Calculated properties

Task: estimate the r2SCAN meta-GGA result for SmMgPt (#189).
Answer: E_form -1.0 eV atom⁻¹

Task: estimate the r2SCAN meta-GGA result for ZrCo2Ga3 (#191).
Answer: E_form -0.3 eV atom⁻¹

Q: What does r2SCAN meta-GGA give for Sr2MnCrN4 (#59)?
A: The E_form is -0.9 eV atom⁻¹.

Q: What does r2SCAN meta-GGA give for MgCu5 (#189)?
A: The E_form is 0.0 eV atom⁻¹.